Simulation summary

Formula	Space group	System	Theory	Result
W2Re3O2N8H5	Cm	(010) surface	r2SCAN+rVV10	surface energy σ 3.19 J/m2
BaGe4O9	C2	-	QSGW with the vertex	vertex-corrected QSGW band gap 6.84 eV; minimum direct band gap from QSGW with vertex corrections 6.84 eV